{"formula": "film of Sr2PdO3(001) on trigonal lanthanum oxide (0001)", "xc": "r2SCAN+rVV10 with HSE06 band edges", "ΔEv (Sr2PdO3 relative to La2O3) [eV]": 0.78, "ΔEc (Sr2PdO3 relative to La2O3) [eV]": -2.47}
{"formula": "film of aluminum phosphide (111)B on aluminum arsenide (111)A, coincidence cell 3", "xc": "HSE06", "remark": "not checked against measurements", "ΔEv (AlP relative to AlAs) [eV]": -0.68, "ΔEc (AlP relative to AlAs) [eV]": -0.40}
{"formula": "F-43m SiC(110) on Pnma LaGaO3(001)", "xc": "r2SCAN+rVV10 with HSE06 band edges", "ΔEv (SiC relative to LaGaO3) [eV]": 2.19, "ΔEc (SiC relative to LaGaO3) [eV]": -1.09}
{"formula": "film of boron carbide (010) on lutetium nitride (100)", "xc": "r2SCAN+rVV10 with HSE06 band edges", "ΔEv (B4C relative to LuN) [eV]": -0.22, "ΔEc (B4C relative to LuN) [eV]": 2.50}
{"formula": "film of copper indium diselenide (101) on silver aluminum selenide (101)", "xc": "HSE06", "remark": "not checked against measurements", "ΔEv (CuInSe2 relative to AgAlSe2) [eV]": 0.75, "ΔEc (CuInSe2 relative to AgAlSe2) [eV]": -0.83}
{"formula": "F-43m CdSe(110) on P-4m2 AlInAs2(100) [zincblende (110)], fit 3", "xc": "HSE06", "remark": "this method missed its lab check", "ΔEv (CdSe relative to AlInAs2) [eV]": -0.79, "ΔEc (CdSe relative to AlInAs2) [eV]": -0.82}
{"formula": "film of HgCdTe2(100) [zincblende (110)] on silver indium telluride (110), coincidence cell 2", "xc": "r2SCAN+rVV10 with dielectric-dependent hybrid r2SCAN band edges", "remark": "not checked against measurements", "ΔEv (HgCdTe2 relative to AgInTe2) [eV]": -0.04, "ΔEc (HgCdTe2 relative to AgInTe2) [eV]": -0.46}
{"formula": "film of magnesium oxide (100) on Mg3NF3(100)", "xc": "r2SCAN+rVV10 with HSE06 band edges", "ΔEv (MgO relative to Mg3NF3) [eV]": -1.11, "ΔEc (MgO relative to Mg3NF3) [eV]": 0.10}
{"formula": "film of InGaAs2(100) [zincblende (110)] on AgLaOS(102)", "xc": "r2SCAN+rVV10 with HSE06 band edges", "ΔEv (InGaAs2 relative to AgLaOS) [eV]": 1.22, "ΔEc (InGaAs2 relative to AgLaOS) [eV]": -0.61}
{"formula": "film of tetracalcium trialuminate (100) on LuNiSb(100)", "xc": "r2SCAN+rVV10 with HSE06 band edges", "ΔEv (Ca4Al6O13 relative to LuNiSb) [eV]": -4.48, "ΔEc (Ca4Al6O13 relative to LuNiSb) [eV]": 0.77}
{"formula": "film of magnesium stannide (110) on lanthanum niobate (110)", "xc": "r2SCAN+rVV10 with HSE06 band edges", "ΔEv (Mg2Sn relative to LaNbO4) [eV]": 4.17, "ΔEc (Mg2Sn relative to LaNbO4) [eV]": -1.05}
{"formula": "film of strontium disulfide (100) on lanthanum copper oxysulfide (102)", "xc": "r2SCAN+rVV10 with HSE06 band edges", "ΔEv (SrS2 relative to LaCuOS) [eV]": 0.03, "ΔEc (SrS2 relative to LaCuOS) [eV]": -0.45}